{"formula": "NaHClBr", "sg": "Cm, #8", "xc": "PET-OMAD-S (machine-learned potential)", "arithmetic mean of the Voigt and Reuss shear moduli [GPa]": 2.25, "isotropic Young's modulus in the Voigt–Reuss–Hill (VRH) scheme [GPa]": 6.36, "Hill-averaged Poisson ratio": 0.416, "polycrystalline longitudinal sound velocity [km/s]": 2.640, "isotropic aggregate V_S [km/s]": 0.999, "Debye temperature from elastic wave velocities [K]": 114.3}
{"formula": "BeSiB", "sg": "F-43m, #216", "case": "at the lattice parameters of BeAlB", "xc": "r²SCAN", "near-Fermi-level density of states (DOS, window half-width ≈ 0.2 eV) [states/eV per atom]": 0.340, "⟨v_F⟩ [10⁵ m/s]": 10.33, "direction-averaged Drude plasma frequency [eV]": 10.05, "orientationally averaged ρλ figure of merit [10⁻¹⁶ Ω m²]": 5.405}
{"formula": "WYO4", "sg": "Cmmm, #65", "xc": "LAK", "near-Fermi-level density of states (DOS, window half-width ≈ 0.2 eV) [states/eV per atom]": 0.409}
{"formula": "Ta7Mo", "sg": "Cmmm", "case": "-1.6% biaxial strain in the (010) plane", "xc": "HSE06", "mean atomic volume [Å³/atom]": 17.5}
{"formula": "ZnCuMn3Hf", "sg": "R3m, #160", "xc": "PBEsol", "polycrystalline longitudinal sound velocity [km/s]": 5.491, "isotropic aggregate V_S [km/s]": 2.833, "Debye temperature from elastic wave velocities [K]": 404.4}
{"formula": "SnCdCu2SeTe3", "sg": "Cm, #8", "case": "uniaxial [010] strain of -3%", "xc": "r²SCAN", "mean atomic volume [Å³/atom]": 28.4}
{"formula": "AlPd", "sg": "R-3m, #166", "xc": "r²SCAN+SOC", "near-Fermi-level density of states (DOS, window half-width ≈ 0.4 eV) [states/eV per atom]": 0.308}
{"formula": "ZnAu2Sc", "sg": "Fm-3m, #225", "xc": "HSE06", "theoretical bandgap energy [eV]": 0.00}
{"formula": "HgGa3Ti4", "sg": "I4/mmm, #139", "xc": "MACE-MPA-0 (machine-learned potential)", "elastic modulus C44 [GPa]": 101.5, "Hill-averaged Poisson ratio": 0.287, "polycrystalline longitudinal sound velocity [km/s]": 5.256, "isotropic aggregate V_S [km/s]": 2.871, "Debye temperature from elastic wave velocities [K]": 374.5}
{"formula": "Si2GeSn", "sg": "P3m1", "xc": "LDA+SOC", "near-Fermi-level density of states (DOS, window half-width ≈ 0.2 eV) [states/eV per atom]": 0.137}
{"formula": "MgZn2AsClI2", "sg": "Pm", "xc": "PBEsol", "remark": "without LO-TO splitting", "highest-frequency Γ mode without LO–TO splitting [cm^-1]": 303}
{"formula": "CsNaAg2Se2", "sg": "P-3m1", "xc": "r²SCAN", "directional harmonic mean hole mass ⟨1/m_h*⟩⁻¹ [m_e]": 0.190}
{"formula": "In2CuPd", "sg": "P4/mmm, #123", "xc": "HSE06", "near-Fermi-level density of states (DOS, window half-width ≈ 0.2 eV) [states/eV per atom]": 0.239, "⟨v_F⟩ [10⁵ m/s]": 10.73}
{"formula": "BaCdF4", "sg": "Cmc21", "case": "on the lattice of BaMgF4", "xc": "vdW-DF-C09", "theoretical bandgap energy [eV]": 4.29}
{"formula": "ordered ZnSe0.5Te0.5", "sg": "Pmmn, #59", "xc": "PBEsol", "heat of formation [eV per atom]": -0.27}
{"formula": "ordered InTe0.5Se0.5", "sg": "P-6m2, #187", "xc": "HSE06+D3", "mean atomic volume [Å³/atom]": 33.1}